Computed values

With r2SCAN+rVV10//rev-vdW-DF2, we obtain for the reaction RhCl(CO)2* + Al* → Rh(CO)2* + AlCl* on Rh(211) precovered with 5.6 Al per nm² (1.07 nm² cell) (remark: the same calculation in rev-vdW-DF2 missed its lab check on clean surfaces' barriers; a ligand is bound by another atom than usual; an adsorbed state may be short-lived; it may split as it lands; the slab's lower magnetic state isn't used) an activation barrier from the separately adsorbed reactants of 0.31 eV.

With optB88-vdW//rev-vdW-DF2, we obtain for the reaction CH3CH2OH* + Cl* → CH3CH2O* + HCl* on Ru(0001) precovered with 5.9 Cl per nm² (1.02 nm² cell) (remark: the same calculation in rev-vdW-DF2 missed its lab check on clean surfaces' barriers) an activation barrier from the separately adsorbed reactants of 1.80 eV, a reverse activation barrier from the separately adsorbed products of 0.78 eV and an energy of the transition state less that on the clean surface, both relative to the gas of 0.32 eV.

Calculations on the reaction Mo(CH2CHCH2)Cp(CO)2* + H* → Mo(CH2CHCH2)(CO)2* + CpH* on Mo(321) with r2SCAN+rVV10//rev-vdW-DF2 (remark: the same calculation in rev-vdW-DF2 missed its lab check; an adsorbate's ring lies on the surface, and has nearly left its metal; the barrier may be far too high, as the path may not begin at the reactant's lowest pose; only an estimate, as no saddle converged) yield an activation barrier from the separately adsorbed reactants of 1.38 eV.

With optB88-vdW//rev-vdW-DF2, we obtain for the reaction Ir(EtCp)(chd)* + O* → Ir(chd)* + cyclo[C(CH2CH3)(O)CHCHCHCH]* on Ir(211) precovered with 7.7 O per nm² (1.82 nm² cell, chd: 1,3-cyclohexadiene) (remark: the same calculation in rev-vdW-DF2 missed its lab check on clean surfaces' barriers; an adsorbate's ring lies on the surface, and has nearly left its metal; the path may rise further; only an estimate, as no saddle converged) an activation barrier from the separately adsorbed reactants of 2.20 eV.